DFT results

Q: What does r²SCAN give for the (101̄1) Ta₅Si₃N surface in P6₃/mcm?
A: The workfunction is 4.05 eV.

Task: estimate the r²SCAN result for the (101̄) Hf₂CoP surface in P2₁/m (without spin polarization).
Answer: workfunction 3.29 eV

Q: What does r²SCAN give for the (001) surface of LaHfPt in P4/nmm?
A: The workfunction is 2.38 eV.

Task: estimate the r²SCAN result for the (105) Zr₂Ag surface in I4/mmm.
Answer: workfunction 3.75 eV

Task: estimate the r²SCAN result for the (100) V₁₁Ge₈ surface in Pnma.
Answer: workfunction 4.59 eV

Task: estimate the r²SCAN result for the (001) Zr₂Ni₃ surface in Cmcm (without spin polarization).
Answer: workfunction 3.83 eV

Task: estimate the r2SCAN+rVV10 result for the (110) Ca₃Bi₂O surface in Cmcm.
Answer: workfunction 3.95 eV

Q: What does r²SCAN give for the (112̄0) SrMg₅ surface in P6/mmm?
A: The workfunction is 3.42 eV.

Q: What does r2SCAN+rVV10 give for the (111) YZrRu₂ surface in P4/mmm?
A: The workfunction is 3.57 eV.

Task: estimate the GGA-PBEsol result for the (210) Ti₅Si₄ surface in P4₁2₁2.
Answer: workfunction 4.08 eV

Q: What does r2SCAN+rVV10 give for the (100) surface of Nb3Mo7 in C2/m?
A: The workfunction is 3.97 eV.

Task: estimate the r²SCAN result for the (130) TiTaN surface in Cmmm.
Answer: workfunction 4.16 eV

Task: estimate the r2SCAN+D4 result for the (0001) Ta₂NbS₆ surface in P3̄1m.
Answer: workfunction 5.27 eV

Task: estimate the r²SCAN result for the (10-10) surface of Zr5PdSb3 in P63/mcm.
Answer: workfunction 4.06 eV

Q: What does r²SCAN give for the (112) surface of LaPd2Ga2 in P4/nmm?
A: The workfunction is 3.72 eV.

Task: estimate the r²SCAN result for the (01-15) surface of Zn2Ni3SbO8 in C2/m.
Answer: workfunction 5.25 eV

Q: What does r²SCAN give for the (010) GdMoB₄ surface in Pbam?
A: The workfunction is 4.00 eV.

Task: estimate the r²SCAN result for the (102) Cu₃GeSe₄ surface in I4̄2m.
Answer: workfunction 5.27 eV

Q: What does r²SCAN give for the (100) LiSi surface in I4₁/a?
A: The workfunction is 3.61 eV.

Task: estimate the r²SCAN result for the (131) VW₄Mo₄ surface in Fmmm.
Answer: workfunction 4.28 eV

Q: What does r²SCAN give for the (101) TiCo₂Al₅ surface in I4/mmm?
A: The workfunction is 4.58 eV.

Task: estimate the r²SCAN result for the (101) D022 WNi₃ surface (without spin polarization).
Answer: workfunction 4.93 eV

Q: What does r²SCAN give for the (101) HfVAs surface in Pnma?
A: The workfunction is 3.75 eV.

Task: estimate the r²SCAN result for the (111) surface of CaAu6 in C2/c.
Answer: workfunction 4.81 eV